Simulation summary

* c-BN, C-Si pair (C_B–Si_B), charge +1, spin 1/2, about Cs symmetry, nucleus: B with 4 N at 1.54 to 1.57 Å, 2.32 Å from the atom with the most spin, mean of 2 alike: PBEsol on HSE06 geometries (remark: this charge is never the stable one) isotropic ¹¹B hyperfine coupling a 18.2 MHz, axial ¹¹B hyperfine coupling b (A∥ = a + 2b) 1.30 MHz, quadrupole coupling eQVzz/h of ¹¹B 0.43 MHz, net spin on the atom (in its Voronoi cell) 0.022 electrons